Compound & Theory & Remark & log10(k∞/cm³ molecule⁻¹ s⁻¹) at 100 °C & log10(k∞/cm³ molecule⁻¹ s⁻¹) at 200 °C & log10(k∞/cm³ molecule⁻¹ s⁻¹) at 300 °C & log10(k∞/cm³ molecule⁻¹ s⁻¹) at 400 °C \\
\hline
vapor-phase ligand metathesis of BHCl2 with SiH4 giving BH2Cl and SiH3Cl & transition-state theory with Eckart tunneling on PW6B95-D3(BJ)//ωB97X-D3(BJ) & not checked against measurements & -24.2 & -21.9 & -20.3 & -19.2 \\
oxidative addition reaction Pt(PF3)3 + HI → PtHI(PF3)3 in the gas phase & transition-state theory with Eckart tunneling on PW6B95-D3(BJ)//ωB97X-D3(BJ) & the same calculation in ωB97M-V missed its lab check on rates; a lower saddle may exist; part of the path wasn't followed, so the barrier may be higher; overstated, as the saddle lies below the reactants; may be far slower at low pressure & -11.7 & -12.0 & -12.2 & -12.3 \\
gas-phase reaction Ru(OH)2Cl2 + H2O → Ru(OH)3Cl + HCl & transition-state theory with Eckart tunneling on PBE0-D3(BJ)//ωB97X-D3(BJ) & the same calculation in ωB97M-V missed its lab check on rates; overstated, as the saddle lies below the reactants & -13.4 & -13.1 & -13.1 & -13.2 \\
gas-phase reaction SiHCl3 + CH3CH2OH → SiCl3OCH2CH3 + H2 & transition-state theory with Eckart tunneling on PBE0-D3(BJ)//ωB97X-D3(BJ) & the same calculation in ωB97M-V missed its lab check on rates & -28.9 & -26.1 & -24.2 & -22.8 \\
vapor-phase protonolysis of Hf(N(CH3)2)4 with CH3OH, yielding Hf(N(CH3)2)3(CH3O) + HN(CH3)2 & transition-state theory with Eckart tunneling on ωB97M-V//ωB97X-D3(BJ) & this method missed its lab check on rates; overstated, as the saddle lies below the reactants & -10.0 & -10.9 & -11.5 & -11.9 \\
oxidative addition reaction Ir(CH2CHCH2)(CO)2 + H2O → IrH(CH2CHCH2)(OH)(CO)2 in the gas phase & transition-state theory with Eckart tunneling on PW6B95-D3(BJ)//ωB97X-D3(BJ) & the same calculation in ωB97M-V missed its lab check on rates; may be far slower at low pressure & -34.8 & -30.4 & -27.4 & -25.3 \\
gas-phase protolysis TaH3Cp2 + HCOOH → TaH3(HCOO)Cp + CpH & transition-state theory with Eckart tunneling on r2SCAN-D4//ωB97X-D3(BJ) & the same calculation in ωB97M-V missed its lab check on rates; part of the path wasn't followed, so the barrier may be higher & -31.6 & -27.9 & -25.4 & -23.6 \\
gas-phase protolysis SiCl(CH3)3 + CH3C(O)OH → SiCl(CH3)2(OC(CH3)(O)) + CH4 & transition-state theory with Eckart tunneling on PBE0-D3(BJ)//ωB97X-D3(BJ) & the same calculation in ωB97M-V missed its lab check on rates & -34.6 & -30.7 & -28.0 & -26.1 \\